Simulation summary

[DFT (r2SCAN)] Zn2RuZr3 (I4/mmm, No. 139), I4/mmm ordered phase, 56% dissimilar pairs: electronic DOS in a window of about ±0.4 eV centered on the Fermi energy = 0.489 states/eV per atom, energy relative to the ordered P4/mmm structure = 27.64 meV/atom
[DFT (r2SCAN)] Zr6C2O (P42/mnm, No. 136), in the Ti6C2O lattice: electronic DOS in a window of about ±0.4 eV centered on the Fermi energy = 0.469 states/eV per atom
[DFT (r2SCAN)] ZnPdCo2Sc4 (R-3m, No. 166), ferromagnetic order: electronic DOS in a window of about ±0.4 eV centered on the Fermi energy = 0.542 states/eV per atom, spin polarization P close to the Fermi level = 8.75 %, highest spin magnetic moment among all atomic sites = 1.281 μ_B
[BEEF-vdW] RuNb11 (Immm, No. 71): electronic DOS in a window of about ±0.4 eV centered on the Fermi energy = 1.136 states/eV per atom
[DFT-PBEsol] Sc4CSeS2 (Cccm): electronic DOS in a window of about ±0.4 eV centered on the Fermi energy = 0.349 states/eV per atom, G_VRH = 70.48 GPa, E_Hill = 173.3 GPa, highest Gamma-point phonon wavenumber of the calculated cell = 531.3 1/cm, energy relative to the ordered I4/mmm structure = 12.05 meV/atom, ν (Hill average) = 0.230
[DFT-PBEsol] Sc2GeSe (C2/c, No. 15): electronic DOS in a window of about ±0.4 eV centered on the Fermi energy = 0.256 states/eV per atom, energy relative to the ordered Pmmn structure = -8.975 meV/atom
[v2-sregTM] Ga3Al3Rh4Ir2 (Pmmm, No. 47), [100] axis strained uniaxially by +1.6% (remark: doubtful: the average over energy may be far from the value at the Fermi level itself, and can even change the other way): electronic DOS in a window of about ±0.4 eV centered on the Fermi energy = 0.348 states/eV per atom
[DFT (r2SCAN)] Zr7HfC4As (R3m, No. 160): electronic DOS in a window of about ±0.4 eV centered on the Fermi energy = 0.373 states/eV per atom, G_VRH = 82.61 GPa, E_Hill = 204.4 GPa, single-crystal elastic constant C11 = 303.0 GPa, single-crystal elastic constant C12 = 71.27 GPa, single-crystal elastic constant C13 = 66.04 GPa
[DFT-PBEsol] AuCr2Se4 (Fd-3m, No. 227): electronic DOS in a window of about ±0.4 eV centered on the Fermi energy = 0.378 states/eV per atom, spin polarization P close to the Fermi level = 59.51 %, G_VRH = 20.69 GPa, E_Hill = 57.50 GPa, single-crystal elastic constant C11 = 109.0 GPa, single-crystal elastic constant C12 = 75.60 GPa
[DFT (r2SCAN)] AuNb (Pnma, No. 62): electronic DOS in a window of about ±0.4 eV centered on the Fermi energy = 0.774 states/eV per atom, G_VRH = 52.83 GPa, E_Hill = 145.0 GPa, ν (Hill average) = 0.373, polycrystalline longitudinal elastic wave velocity vl = 4.378 km s⁻¹, polycrystalline transverse sound velocity = 1.972 km s⁻¹
[DFT-PBEsol] Co5Ga6 (Immm), +1% uniaxial strain along [100]: electronic DOS in a window of about ±0.4 eV centered on the Fermi energy = 0.544 states/eV per atom, E_strain = 0.877 meV/atom, stress along the uniaxial loading direction (positive for tension) = 2.379 GPa
[DFT-PBEsol] Ti3WO8 (Immm, No. 71), under biaxial strain of -1.2% in the (001) plane (remark: doubtful: the average over energy may be far from the value at the Fermi level itself, and can even change the other way): electronic DOS in a window of about ±0.4 eV centered on the Fermi energy = 0.498 states/eV per atom
[r2SCAN+D3(BJ)] ReWS2Te2 (Cm, No. 8), at 6 GPa: electronic DOS in a window of about ±0.4 eV centered on the Fermi energy = 0.186 states/eV per atom
[WC] Si3NbO8 (Cmmm, No. 65): electronic DOS in a window of about ±0.4 eV centered on the Fermi energy = 0.115 states/eV per atom
[rev-vdW-DF2] GaPdCa (P21/c, No. 14): electronic DOS in a window of about ±0.4 eV centered on the Fermi energy = 0.421 states/eV per atom
[hybrid DFT (HSE06)] NiIn5 (I4/mcm): electronic DOS in a window of about ±0.4 eV centered on the Fermi energy = 0.276 states/eV per atom
[DFT-PBEsol] Ga2B5As2Sb5 (R3m, No. 160): electronic DOS in a window of about ±0.4 eV centered on the Fermi energy = 0.172 states/eV per atom
[DFT (r2SCAN)] Pb3ZrNb2O9 (Cm): electronic DOS in a window of about ±0.4 eV centered on the Fermi energy = 0.308 states/eV per atom
[vdW-DF-C09] In3N2Sb (P31m, No. 157), [0001] axis strained uniaxially by +1%: electronic DOS in a window of about ±0.4 eV centered on the Fermi energy = 0.222 states/eV per atom
[DFT-PBEsol] Sc3SiSe2 (C2/m, No. 12), ordered, space group C2/m: electronic DOS in a window of about ±0.4 eV centered on the Fermi energy = 0.345 states/eV per atom, energy relative to the ordered C2/c structure = 3.260 meV/atom
[DFT-PBEsol] MoW4Nb3 (I4/mmm, No. 139), I4/mmm ordered phase, 42% dissimilar pairs: electronic DOS in a window of about ±0.4 eV centered on the Fermi energy = 0.514 states/eV per atom, energy relative to the ordered P4/mmm structure = -1.777 meV/atom
[MS-PBEl] 1T-vanadium ditelluride (P-3m1, No. 164), alternating spin-up and spin-down (10-10) planes: electronic DOS in a window of about ±0.4 eV centered on the Fermi energy = 0.579 states/eV per atom, highest spin magnetic moment among all atomic sites = 1.505 μ_B
[r2SCAN+D3(BJ)] Zr2TiWS8 (P-3m1): electronic DOS in a window of about ±0.4 eV centered on the Fermi energy = 0.253 states/eV per atom
[MS2] CoVGe (Pnma, No. 62) (remark: doubtful: the average over energy may be far from the value at the Fermi level itself, and can even change the other way): electronic DOS in a window of about ±0.4 eV centered on the Fermi energy = 0.710 states/eV per atom
[HSE12s] AuAg2Pt3Mg6Ba3 (Fmm2, No. 42), under biaxial strain of -1.5% in the (010) plane (remark: doubtful: the average over energy may be far from the value at the Fermi level itself, and can even change the other way): electronic DOS in a window of about ±0.4 eV centered on the Fermi energy = 0.385 states/eV per atom
[DFT-PBEsol] InCo3Y3 (Cmcm, No. 63): electronic DOS in a window of about ±0.4 eV centered on the Fermi energy = 0.941 states/eV per atom, spin polarization P close to the Fermi level = -7.32 %, G_VRH = 33.71 GPa, E_Hill = 90.32 GPa, ν (Hill average) = 0.340, polycrystalline longitudinal elastic wave velocity vl = 4.479 km s⁻¹
[DFT-PBEsol] VNiSi (Pnma), +0.75% shear strain between [001] and [100]: electronic DOS in a window of about ±0.4 eV centered on the Fermi energy = 0.798 states/eV per atom, E_strain = 0.213 meV/atom, shearing stress (τ) = 0.768 GPa
[DFT (r2SCAN)] Al4In2N3As3 (Cm, No. 8), in the Ga2Al4N3As3 lattice: electronic DOS in a window of about ±0.4 eV centered on the Fermi energy = 0.050 states/eV per atom
[DFT (r2SCAN)] Cu2Ca3O4Cl2 (I4/mmm, No. 139), under biaxial strain of -2% in the (100) plane: electronic DOS in a window of about ±0.4 eV centered on the Fermi energy = 0.142 states/eV per atom, E_strain = 5.592 meV/atom, average in-plane stress (tensile positive) = -3.026 GPa
[DFT-PBEsol] MnIr4Ge6 (I-42m), on the lattice of MnCo4Ge6: electronic DOS in a window of about ±0.4 eV centered on the Fermi energy = 0.268 states/eV per atom, spin polarization P close to the Fermi level = -25.66 %, G_VRH = 79.69 GPa, E_Hill = 223.2 GPa, single-crystal elastic constant C11 = 524.8 GPa, single-crystal elastic constant C12 = 320.8 GPa
[DFT-PBEsol] NpSi2 (C2/c), +3% biaxial strain in the (010) plane, other dimensions held: electronic DOS in a window of about ±0.4 eV centered on the Fermi energy = 1.917 states/eV per atom, highest spin magnetic moment among all atomic sites = 3.410 μ_B, E_strain = 28.78 meV/atom, average in-plane stress (tensile positive) = 8.047 GPa
[DFT (r2SCAN)] Cu4Cd3GeBi4 (P-43m, No. 215): electronic DOS in a window of about ±0.4 eV centered on the Fermi energy = 0.339 states/eV per atom